Compound; Symmetry; System; Method; Remark; E_surf [J m-2]
MgZr₃(100) surface; Pmmn; 10.3 Å film; DFT (r2SCAN); -; 1.52
Cu₂Hf₃Rh(101) surface; P4/mmm; 9.2 Å film; hybrid DFT (HSE06); doubtful: it includes the strain energy of another functional's geometry; 1.93
Pd₄Ti(110) surface; I4/m; 13.1 Å film; DFT (r2SCAN); -; 1.79
Cd₂SSe₂Zn(110) surface; Cmc2₁; 12.4 Å film; DFT (r2SCAN); -; 0.78
BiPd₄Pt₄(100) surface; I4/mmm; 12.7 Å film; DFT (PBEsol); -; 1.91
BiInMg(110) surface; F4̄3m; 12.4 Å film; DFT (r2SCAN); -; 0.46
LaYAgCu; F-43m; (110) surface, 7.6 Å film; DFT (r2SCAN); -; 0.95
Al₆Cu₃Rh(112̄0) surface; P3m1; 8.3 Å film; DFT (PBEsol); -; 1.45
Co₃CsO₆(100) surface; C2/m; 9.4 Å film; DFT (r2SCAN); -; 0.91
Al₃Co₄Ta(100) surface; I4/mmm; 10.2 Å film; hybrid DFT (HSE06); doubtful: it includes the strain energy of another functional's geometry; 2.11
CN₂Zr₆(101̄0) surface; P3̄1m; 9.8 Å film; SOGGA; doubtful: it includes the strain energy of another functional's geometry; 2.16
CoMn₂Sn(110) surface; F4̄3m; 8.4 Å film; optPBE-vdW; doubtful: it includes the strain energy of another functional's geometry; 1.44
CLa₅S₄(110) surface; I4/m; 6.4 Å film; hybrid DFT (HSE06); doubtful: it includes the strain energy of another functional's geometry; 0.80
Co₂N(112̄0) surface; P3̄1m; 9.3 Å film; DFT (PBEsol); -; 2.16
Ag₂AlCuSc₄(112̄0) surface; R3̄m; 9.5 Å film; HISS; doubtful: it includes the strain energy of another functional's geometry; 1.34
TiV₂(110) surface; I4/mmm; 8.6 Å film; MEAM (force field); -; 2.77
AlPt₂Y(112̄0) surface; R3̄m; 8.7 Å film; DFT (r2SCAN); -; 1.53
BaGaIr₂Sn(100) surface; P4/nmm; 6.6 Å film; WC; doubtful: it includes the strain energy of another functional's geometry; 1.14
Ti3Sn2N5; C2/m; (100) surface, 20.0 Å film; DFT (PBEsol); -; -0.94
B19′ NiTi(100) surface; -; 5.6 Å film; hybrid DFT (HSE06); doubtful: it includes the strain energy of another functional's geometry; 2.30
CuGeZr(001) surface; P4/nmm; 20.0 Å film; DFT (PBEsol); -; 2.07
NiSi₂Zr(001) surface; Cmcm; 5.7 Å film; DFT (PBEsol); -; 1.80
Ni₂W(101̄0) surface; P6/mmm; 14.0 Å film; MACE-MPA-0 (machine-learned potential); -; 2.76
Fe4ZnGa; C2/m; (100) surface, 10.5 Å film; DFT (r2SCAN); -; 2.37
PdRu₄Si₅(110) surface; P4/mmm; 4.1 Å film; PET-OMat-S (machine-learned potential); -; 1.38
Au₂CaMg(112̄0) surface; R3̄m; 4.7 Å film; mBEEF; doubtful: it includes the strain energy of another functional's geometry; 0.80
BaBiS2F; P4/nmm; (100) surface, 8.4 Å film; HISS+SOC; doubtful: it includes the strain energy of another functional's geometry; 0.28
AlHf₂Si₂(100) surface; Immm; 3.8 Å film; DFT (PBEsol); doubtful: the cells may differ in a second way, such as a distortion that only some of them made, so their differences needn't come from the stated change; 1.90
CoGe₄Pt(112̄0) surface; R3̄m; 4.1 Å film; BEEF-vdW; doubtful: it includes the strain energy of another functional's geometry; 0.84
Al₅Co₂Ir₂Ni(110) surface; P2/m; 7.9 Å film; PET-OMat-S (machine-learned potential); -; 2.37
Co₄Ni₃Pd(010) surface; C2/m; 5.0 Å film; PET-OMat-S (machine-learned potential); -; 2.20
InMgRh₂(110) surface; Fm3̄m; 6.6 Å film; PET-OMAD-S (machine-learned potential); -; 1.65